{"formula": "V-Pd compound V₄Pd", "sg": "Fmmm", "xc": "SevenNet-l3i5 (machine-learned potential)", "remark": "without LO-TO splitting", "highest zone-center phonon [cm⁻¹]": 293}